Calculated properties

r²SCAN on r²SCAN+rVV10 geometries predicts that a surface Mo atom (bonded to 10 Mo, and to O of the adsorbate; 0.1 Å above the adsorbate-free surface's top heavy atom; one of 6 alike) beside intact adsorbed RuO4 on bare (110)-oriented molybdenum surface (θ = 0.89 nm⁻²) (remark: partly dissociated, with a bond stretched by over 18%; at best metastable, as a reacted form is lower) has a Bader charge on Mo in the ground state of 0.25 e, a Q_Bader of Mo (final state, incl. core-hole charge) of -0.18 e and a CLS_max − CLS_min for Mo 3d5/2 over like atoms (initial state) of 0.15 eV.